Calculated properties

rev-vdW-DF2//r²SCAN+rVV10 predicts that GaN(10-10), with one OH on each top Ga and one H on each top N, after replacing 6.1 OH per nm² by F (0.99 nm² cell) has a shift of the vacuum level from the unmodified surface (against the potential deep in the slab) of 1.49 eV. HSE06//r²SCAN+rVV10 gives the reaction Cl(g) → Cl(surface) on originally adsorbate-free diamond(100) with rows of non-buckled dimers in 2×1 order, with 11.9 Cl nm⁻² added by adsorption (1.01 nm² supercell) (remark: r2SCAN+rVV10 missed its lab check on metals; r2SCAN+rVV10's magnetism here may be an artefact) a mean reaction energy (from zero up to this coverage) of -2.50 eV. r²SCAN gives a free-standing [100] nanowire (d = 0.56 nm) of Mo3Al in No. 223 (8 atoms per unit cell, composition Al2Mo6) (remark: this method missed its lab check on elements' work functions) a work function of 4.00 eV. r²SCAN predicts that Ag on Ga's site in zinc-blende GaAs in F-43m (net spin 2 μB at charge 0 and 1 μB at charge -1) (remark: this method missed its lab check) has a transition level above valence band (0/-1) of 0.23 eV and a transition level below conduction band (0/-1) of 0.73 eV. When GaAs (F-43m) is measured, the defect level above the valence band is 0.238 eV (for Ag, acceptor, substitutional on Ga site, luminescence) and the defect level above the valence band is 0.239 eV (for Ag, acceptor). transition-state theory on HSE06//r²SCAN+rVV10 with r²SCAN+rVV10's prefactor predicts that the Ge adatom on single-layer 1T-PtS2 (remark: the same calculation in r2SCAN+rVV10 missed its lab check on barriers) has a rate per path of hopping in the easiest direction (25 °C) of 7.1e+10 s⁻¹. a mean-field microkinetic model on optB88-vdW//rev-vdW-DF2 (worse than guessing on published processes) predicts that thermal ALD of RhAl on Al/Rh-terminated RhAl(110) from [RhCl(PF3)2]2, then Al(CH3CH(CH2)CH3)3 (doses: 10 Pa for 2 s then 100 Pa for 10 s, with 5 s purges) (remark: this model missed its lab check; growth from the precursor alone may be false; saturation is unsure, as dense layers rebuild the surface; unlimited, CVD-like growth from an endless supply of gas, with solid Rh2P favoured; the amount may depend on the film's assumed reach; the co-reactant alone keeps depositing its own metal) has a net Al growth per cycle (400 °C) of 90 atoms/nm² and a net Rh growth per cycle (400 °C) of 67 atoms/nm². harmonic transition-state theory on r²SCAN+rVV10//rev-vdW-DF2 predicts that the reaction Cu(hfac)(cod)* → Cu(cyclo[CH2CH2CHCHCH2CHCHCH])(hfac)* + H* on Al-terminated θ-CuAl2(001) precovered with 21.9 Cu per nm² (1.83 nm² cell, cod: 1,5-cyclooctadiene, hfac: hexafluoroacetylacetonate) (remark: the same calculation in rev-vdW-DF2 missed its lab check on clean surfaces' barriers; the barrier may be far too high, as the path may not begin at the reactant's lowest pose; counts from the reactant's rearranged layer; the top may be too high, as its layer is in a higher form than the reactant's; the layer is metastable; may be too fast, as any rise to the separated fragments isn't counted) has a log10 of the reaction probability per collision from the gas (300 °C) of 0.0. ωB97M-V/SMD//B3LYP-D4 predicts that Ta-O bond breaking by HF(aq) in Ta2O5 modeled as a TaO(OH)2-OTaO(OH)2 cluster (with 4 extra explicit water molecules and 1 M etchant, route where the new group first attaches to the metal) (remark: this method missed its lab check; the vibrations don't confirm a saddle; the metal has fewer neighbors than in many solids, so may react far more easily than its film; the metal may hold too few waters; ωB97M-V's barriers on metals are below measured ones; forms with a further bridge, which can be much lower, were left out) has a Gibbs energy barrier at 25 °C (largest rise from the reactants or any minimum reached first) of 66.3 kJ/mol and a log10 of the Eyring rate per bond in s⁻¹ (25 °C, 1 mol/L of etchant) of 1.2. HSE06 predicts that interstitial O near the interface of amorphous ZrO2 on amorphous Al2O3 (0.2 Å into the amorphous Al2O3 from interface 2, bonded to 1 Al + 1 O + 2 Zr at charge 0, bonded to 1 Al + 2 Zr at charge -2) (remark: one site in one model; shallow levels aren't counted) has a stable charge with the Fermi level at the VBM of amorphous ZrO2 of 0.00 e and a stable charge with the Fermi level at the CBM of amorphous ZrO2 of -2 e. HSE06 on r²SCAN geometries gives a Ga atom (neighbours O at 1.83, 1.91, 1.92 and 1.99 Å; H at 1.76 Å; nearest metal Ga at 2.93 Å; 1.76 Å from the defect) at an O vacancy holding one H (charge -1; as H on metal; the missing O was bonded to 1 In, 2 Ga and 1 Zn; nearest metals Zn at 1.6 Å, Ga at 2.0 Å, Ga at 2.1 Å, In at 2.5 Å and Ga at 2.9 Å) in a-In–Ga–Zn–O with cation ratio In:Ga:Zn = 2:3:1 (remark: such values missed their lab check; a learned potential made the glass; it may ionize in a larger cell; metals trap two of the electrons, and in HSE06 such forms are almost never as stable as charge +1) a quadrupole coupling C_Q of ⁷¹Ga of -17.6 MHz and a field-gradient asymmetry η of 0.74. r²SCAN gives an O atom (bonded to 4 Zn at 1.93 to 1.98 Å) in amorphous Ga-Zn oxide (Ga:Zn = 1:5) (defect-free, quenched sample 4) (remark: such values missed their lab check; a learned potential made the glass) a quadrupole coupling C_Q of ¹⁷O of 1.59 MHz and a field-gradient asymmetry η of 0.56. HSE06+rVV10 on r²SCAN+rVV10 geometries gives a lone manganese (Mn) atom on free-standing pristine monolayer 1H-WSe2, lattice stretched 2% in both in-plane directions (adsorption minimum, periodically repeated 81-atom sheet) (remark: the spin state depends on the k-mesh) a highest filled level relative to the vacuum (on the atom's side) of -4.02 eV and a lowest empty level relative to the vacuum (on the atom's side) of -3.73 eV.